First-principles data

Crystal  Space group  Method  Result
AuN2SbTi4  #187  DFT (r2SCAN)  nearest neighbours (Ti–N) 2.10 Å; nearest neighbours (Ti–Au) 2.84 Å; nearest neighbours (Ti–Sb) 2.85 Å
CaY2Pt2  P4/mbm  DFT (r2SCAN)  energy of formation -1.05 eV per atom
Mg3Ni  #62  DFT (r2SCAN)  resistivity times mean free path along worst axis 17.0 ×10⁻¹⁶ Ω m²
GeNb4Ni  #124  DFT (r2SCAN)  mean interband ε2 from 800 to 2500 nm 47
P2Tl  #14  r2SCAN with spin–orbit coupling  valence spin splitting 0.00 meV; valence spin splitting coefficient α 0.00 eV Å; conduction spin splitting 0.00 meV; conduction spin splitting coefficient α 0.00 eV Å
Cl6NaRb2Y  #14  r2SCAN+rVV10  mean Bader charge (Rb) 0.88 e; mean Bader charge (Na) 0.88 e; mean Bader charge (Y) 2.18 e; mean Bader charge (Cl) -0.80 e
Cs2La2S6U  #12  r2SCAN+rVV10  nearest neighbours (U–S) 2.72 Å; nearest neighbours (La–S) 2.88 Å; nearest neighbours (Cs–S) 3.52 Å
Ge2IrTb  #71  DFT (r2SCAN)  permittivity at 633 nm (ε1) 7.8; permittivity at 633 nm (ε2) 14